Compound  Case  Theory  Remark  Result
solid Fe(C16H28P)2 (C16H28P has SMILES CCCc1[p-]c(CCC)c(CCC)c1CCC)  molecular crystal, space group P21/c, 4 formula units per primitive cell, an ordered model of a disordered crystal  rev-vdW-DF2  -  ⟨Fe–P⟩ 2.297 angstrom; ⟨Fe–C⟩ 2.070 angstrom; shortest intermolecular H···H distance 2.11 angstrom; minimum intermolecular C–H distance 2.79 angstrom; minimum intermolecular P–H distance 3.02 angstrom
HCOOH* → COOH* + H* on Rh(111) with 2.5 Me-amd per nm²  1.57 nm² cell, Me-amd: N,N'-dimethylacetamidinate  RPBE//rev-vdW-DF2  the barrier may be too high, as the path starts above the reactants' lowest state; any barrier to entering the layer is left out  apparent activation barrier, referenced to the gas-phase reactant 0.71 eV